Calculated properties

formula; symmetry; system; functional; work function [eV]
Mn5Ga2Al; #139; (116) facet; r²SCAN; 4.31
TiPtSi; Pnma; (101) surface; r²SCAN; 4.14
B2 ScAl; #221; (110) facet; PBEsol; 3.79
Ni2PdP; #63; (010) facet, non-spin-polarized; r²SCAN; 4.64
CaCuSb; #194; (10-12) facet; r2SCAN+rVV10; 3.50
BaNi8As4; I4/m; (001) surface, no spin; r²SCAN; 3.98
La4BiTe3; #139; (100) facet; r2SCAN+rVV10; 2.92
LaFe9Si4; I4/mcm; (110) surface; r²SCAN; 3.46